Compound & Symmetry & Case & Method & Remark & Result \\
\hline
the (10-13)[1-210] symmetric tilt grain boundary in hcp Zr & - & - & r2SCAN + Landauer transport & this method missed its lab check & specific resistance 2.75 fΩ m²; mean electron reflection probability 61.1 %; Landauer conductance per area 0.2224 ×10¹⁵ S/m² \\
Sn at the Mo/SiO$_{2}$ coincidence phase boundary, (110) plane of Mo against the O-terminated (0001) plane of α-quartz SiO$_{2}$ & - & solute at the most stable interstitial site, one per 1.19 nm², 17:6 coincidence cell, 4.7° rotation, SiO$_{2}$ strained by -0.9% and -4.3% & DFT (r2SCAN) & not checked against measurements; an idealized interface, with no sites tried inside the SiO2; the partner has distorted & segregation energy from a substitutional site in bulk Mo (negative if bound) -0.70 eV \\
H2 adsorbed on bare α-quartz SiO2(0001), closed by siloxane bridges & - & coverage 0.70 per nm², intact & rev-vdW-DF2//r2SCAN+rVV10 & not checked against measurements & adsorption energy (negative if bound) -0.06 eV \\
reaction HF + Si(OH)$_{3}$(OAl(OH)$_{2}$(H$_{2}$O)) → Si(OH)$_{4}$ + AlF(OH)$_{2}$(H$_{2}$O) in aqueous solution & - & un-ionized molecules at 1 M in pure water, without explicit solvation & r2SCAN-D4/SMD//B3LYP-D4 & checked against only a few measurements; the continuum hydrates HF too weakly & Gibbs energy of reaction at 25 °C -40.5 kJ/mol \\
substrate-free HfO$_{2}$ film 8 cation layers thick, cut parallel to the (100) plane of the tetragonal P42/nmc crystal & - & planes indexed in a 3.6 Å × 3.6 Å × 5.2 Å cell, peroxide-type O adatom coverage of 3 per 37 Å² cell on each face & LDA on r2SCAN+rVV10 geometries & not checked against measurements; it may have no barrier to the lower form; rough, as the bare film leaves this phase; only metastable & energy change from the bare film (per O added as a peroxide, taking up O2, negative if favorable) 0.321 eV \\
amorphous In-Ga-Zn oxide (In:Ga:Zn = 3:1:2) & - & O atom (bonded to 1 In, 1 Ga and 2 Zn; 2.76 Å from the defect) at interstitial H (charge +1; as a hydroxyl; nearest metals Zn at 2.3 Å, Zn at 2.4 Å, In at 2.6 Å, In at 2.6 Å and In at 2.8 Å) & LAK on r2SCAN geometries & such values missed their lab check; a learned potential made the glass & quadrupole coupling C_Q of ¹⁷O -2.77 MHz \\
[In(H$_{2}$O)$_{6}$]^3+ + C$_{3}$H$_{4}$N$_{2}$ <=> [In(C$_{3}$H$_{4}$N$_{2}$)(H$_{2}$O)$_{5}$]^3+ + H$_{2}$O (aqueous) & - & ligand, in any protonation state: pyrazole & r2SCAN-D4/SMD//B3LYP-D4 with no outer waters & the same calculation in ωB97M-V/SMD missed its lab check; the method's mean absolute error on like measurements is 8.8 log units; a structure keeps a stray imaginary mode & log10 of the binding constant at 25 °C 2.7 \\
*BH$_{2}$OH → *BHOH + *H over Mo(111) & - & - & RPBE//rev-vdW-DF2 & - & activation barrier from the adsorbed reactant 0.10 eV; energy of the transition state relative to the gas-phase reactant -1.05 eV \\
*BBB → *B2 + *B over Ir(211) & - & - & r2SCAN+rVV10//rev-vdW-DF2 & not checked against measurements & reaction energy (each species adsorbed separately) -1.05 eV \\
Si & - & substitutional nitrogen paired with substitutional gold, charge 0, spin 1, about C3v symmetry, nucleus: Au with 3 Si at 2.41 Å, part of the defect and with the most spin & hybrid DFT (HSE06) & transition-metal guests' couplings missed their lab check; the ground state is unsure; the orbital term is left out, and may be large & principal ¹⁹⁷Au hyperfine value (smallest in size) -44.4 MHz; principal ¹⁹⁷Au hyperfine value (middle in size) -44.4 MHz; principal ¹⁹⁷Au hyperfine value (largest in size) -77.6 MHz; core-polarization part of the isotropic ¹⁹⁷Au hyperfine coupling -4.97 MHz \\
NiAl & Pm$\bar{3}$m & Ni randomly substituted for Al, 6% of Al sites, equivalent to 2.8 per 100 total lattice sites & DFT-PBEsol & - & density of states at the Fermi level 0.46 states/(eV atom) \\
bare a-Al$_{2}$O$_{3}$ & - & reaction Al* + MoF6(g) → [1 Mo in Al's place, with 3 F adsorbed]* + AlF3(g) at a top Al atom (originally bonded to 3 O), in-plane supercell area: 1.11 nm2 & HSE06-D3(BJ)//r2SCAN+rVV10 & not checked against measurements; one patch of a glass that a learned potential made & reaction energy of the conversion -3.98 eV \\
reaction SiCH3* → CH3* + Si* on Si-terminated C49-TiSi2(021) (axes a < c < b) & - & - & harmonic transition-state theory on rev-vdW-DF2 & this method missed its lab check on barriers & log10 of the forward rate constant in s⁻¹ (200 °C) -3.1; log10 of the forward rate constant in s⁻¹ (300 °C) -0.3; log10 of the forward rate constant in s⁻¹ (400 °C) 1.7; log10 of the backward rate constant in s⁻¹ (300 °C, per site at unit coverages) 0.1 \\
gas-phase EI fragmentation pathway RuH(CO) + e⁻ → [RuH]⁺ + CO + 2e⁻ & - & - & B2GP-PLYP-D3(BJ)//ωB97X-D3(BJ) & not checked against measurements; a ground state's spin is unsure & thermochemical threshold energy at 0 K 10.56 eV \\
one added water molecule (whole or as two hydroxyls) in amorphous In-Zn oxide (In:Zn = 1:3) & - & at a site beside a void where it rests at charge 0 as two hydroxyls, with O bonded to Zn at 1.95 Å, Zn at 2.09 Å, Zn at 2.13 Å, and O bonded to Zn at 2.01 Å, In at 2.19 Å, Zn at 2.46 Å, Fermi level at the conduction band minimum, against water vapour & HISS & a learned potential made the glass; not checked against measurements, and a related check on crystals missed; without dispersion; one site in one model; includes a lasting rearrangement of the glass & formation energy (charge 0) -0.77 eV \\
amorphous InGaZnO4 (cooled at 3 K/ps) & - & O atom (bonded to 2 In and 1 Ga at 1.82 to 2.21 Å), defect-free, quenched sample 2 & DFT (r2SCAN) & such values missed their lab check; a learned potential made the glass & quadrupole coupling C_Q of ¹⁷O 4.74 MHz; field-gradient asymmetry η 0.75 \\